clean Cu(111), C atom (in C6H6N; bonded to N and 2 C) of the adsorbed product of the step aniline → NHPh* + H* (aniline dissociates at a bond to H), adsorbed at an areal density of 1.14/nm²
functional: PBEsol ΔSCF on r²SCAN+rVV10 geometries
remark: its lab check passed, but had no case like this; the product may have lower forms
C 1s core-electron binding energy (CEBE) from EF on a scale anchored to one measured line: 285.37 eV

single Na atom on freestanding 1T-PtSe₂ monolayer with two Se vacancies at nearest sites on opposite faces
functional: RPBE on r²SCAN+rVV10 geometries
remark: not checked against measurements
permeation barrier across the sheet, referenced to the landing site: 1.72 eV

clean Ru(0001), reaction HfCp(NMe2)3 → C11H22HfN3* + H* (by C-H scission; HfCp(NMe2)3 = (cyclopentadienyl)tris(dimethylamido)hafnium) at a full inhibitor layer of C6H6 (bound by C6H6 → C6H6*; 2.5 per nm²), less one molecule per cell,, 1.57 nm² of surface per supercell
functional: r²SCAN+rVV10
remark: an unconfirmed saddle; the inhibitors move aside, over an unknown barrier
Bader charge of the reacting Ru atom at the transition state: 0.07 e
Bader charge of the reacting C atom at the transition state: -0.31 e
Bader charge of the reacting H atom at the transition state: -0.06 e

low-density amorphous InGaZnO₄ (5.24 g/cm³), O atom (neighbours Zn at 1.89 Å (which has 4 O), In at 2.02 Å (5 O), In at 2.09 Å (5 O)), quenched sample no. 3, free of defects, convolved with a 1 eV broadening function, energies calibrated on the observed peak of ZnO
functional: LAK with a full core hole on r²SCAN geometries
remark: such values missed their lab check; a learned potential made the glass
O K-edge onset energy (σ = 0.25 Mb): 531.13 eV
intensity-weighted mean energy of the O K-edge absorption (528–548 eV): 538.41 eV
photon energy of the 1st of 4 absorption maxima at the oxygen K edge: 533.1 eV
energy of the 2nd of 4 peaks in the O K-edge XANES: 537.1 eV
O K-edge photoabsorption peak location (no. 3 of 4): 542.1 eV
O K-edge XAS peak position (4th of 4 peaks): 546.8 eV

interstitial hydrogen in amorphous indium zinc oxide (In:Zn = 1:1), 162-atom supercell, sample 1
functional: r²SCAN
remark: a learned potential made the glass; the activation energy is too high, to judge by measurements
percolation barrier for migration, referenced to the deepest site, charge +1: 1.13 eV

amorphous SiO2 with 4.1 OH per nm², methoxo(methyl)bis(methylcyclopentadienyl)hafnium adsorbed on a full inhibitor layer of (dimethylamino)trimethylsilane (bound by SiMe3(NMe2) + H* → SiC3H9* + C2H7N; 2.8 per nm²), 1.45 nm² cell, gas at 10 Pa
functional: transition-state theory on r²SCAN+rVV10
remark: not checked against measurements; one patch of a glass that a learned potential made; the slab has a lower form; with estimated vibrations
log10(equilibrium coverage) of the molecularly adsorbed species at 250 °C, as a fraction of sites and with reactions neglected: -9.0

SiH₄* → SiH₃* + H* on Si-terminated C54-TiSi₂(111) with 10.3 Cl/nm² preadsorbed, slab area 1.36 × 10⁻¹⁴ cm² per cell
functional: RPBE//rev-vdW-DF2
remark: the surface itself rearranges; the layer rearranges into a lower form than its reference; an adsorbed state may be short-lived; the layer has a lower arrangement that the search missed; counts from the reactant's rearranged layer; the top may be too high, as its layer is in a higher form than the reactant's; may include a further rebuilding of the surface
reverse activation energy relative to the separately adsorbed products: 1.07 eV

amorphous indium zinc oxide with an atomic In:Zn ratio of 1:2, O atom (bonded to 3 In and 1 Zn; 2.94 Å from the defect) at an O vacancy holding two H (charge +2; as one H on metal and a hydroxyl; the missing O was bonded to 2 In and 2 Zn; nearest metals Zn at 1.9 Å, In at 2.0 Å, In at 2.3 Å, Zn at 3.0 Å and Zn at 3.5 Å)
functional: LAK on r²SCAN geometries
remark: such values missed their lab check; a learned potential made the glass
¹⁷O C_Q: 2.12 MHz

NiSi in Pnma, #62, Ru on the Si site
functional: RPBE on r²SCAN geometries
remark: not checked against measurements
heat of solution of ruthenium (references: bulk Ru and bulk Si): 2.31 eV

reaction [Sc(H₂O)₇]³⁺ + C₂H₄NO₂⁻ ⇌ [Sc(C₂H₅NO₂)(OH)(H₂O)₄]²⁺ + 2 H₂O in aqueous solution, ligand, in any protonation state: glycinate
functional: PBE0-D3(BJ)/SMD//B3LYP-D4 with no outer waters
remark: the same calculation in ωB97M-V/SMD missed its lab check; the method's mean absolute error on like measurements is 8.8 log units
log10 of the complex formation constant at 25 °C: 18.2

P substituting for Ru at the Σ3 (111)[1-10] symmetric tilt grain boundary in CsCl-type RuAl, one solute atom per 0.62 nm²
functional: r²SCAN
remark: not checked against measurements; the fracture surfaces are metastable
change in ideal work of separation per segregant atom, Rice-Wang thermodynamic model, segregant at its most favourable site on either fracture surface (negative if embrittling): -1.55 eV
change in work of separation per unit area (solute at its most stable site on either fracture surface): -0.40 J m⁻²
FS segregation energy of the solute from a substitutional site in bulk RuAl, minimum-energy site on either fracture surface (negative = bound): -3.34 eV

gaseous CF3SH, name: trifluoromethanethiol
functional: ωB97M-V//ωB97X-D3(BJ)
S 3p AO contribution to the excess-electron MO (fragmented anion): 35 %
C 2p AO contribution to the excess-electron MO (fragmented anion): 35 %
F 2p AO contribution to the excess-electron MO (fragmented anion): 13 %
C 2s AO contribution to the excess-electron MO (fragmented anion): 10 %
contribution from outside the free atoms' occupied shells to the added electron's orbital in the fragmented anion: 7 %
root-mean-square radius of the orbital occupied by the excess electron in the dissociated anion: 1.7 Å

diamond cubic Si, Zn substitutional next to Cu at an interstitial site, charge +1, spin 1, about C3v symmetry, nucleus: Si with 3 Si at 2.35 Å, 1 Zn at 2.55 Å and 1 Cu at 2.58 Å, with the most spin, mean of 3 alike
functional: HSE
remark: the ground state is unsure; probably depends on the cell's size
spin-up minus spin-down electron count in the atom's Voronoi cell: 0.207 electrons
s-orbital spin population in the atom's PAW sphere: 0.008 electrons
PAW-sphere p spin population of the atom: 0.087 electrons
d-orbital spin population in the atom's PAW sphere: 0.002 electrons

w-GaN:Sc with Sc at 37.5% of cation sites, σ = 0, Ga₃₀Sc₁₈N₄₈ SQS (one configuration), homogeneous P reversal, wurtzite → h-BN-like → inverted wurtzite
functional: GGA-PBEsol
remark: the same calculation in r2SCAN+rVV10 missed its lab check; real films switch at far lower fields
intrinsic switching field from the maximum slope of the energy path, forward: 14.3 MV/cm
intrinsic coercive field from the maximum slope of the switching path, backward: 14.3 MV/cm

Si-site Al at the Σ11 symmetric tilt grain boundary with (113) boundary plane and [1-10] tilt axis in fluorite NiSi₂, solute at the Si site with the most free volume, 1 atom per 0.72 nm²
functional: r²SCAN
remark: not checked against measurements
segregation energy relative to a substitutional site in bulk NiSi₂ (negative = favorable segregation): 0.66 eV

N atom adsorbed on the clean Co(0001) surface, areal density of adsorbates: 1.19 nm⁻²
functional: vdW-DF2
length of the shortest adsorbate-to-surface N-Co bond: 1.80 Å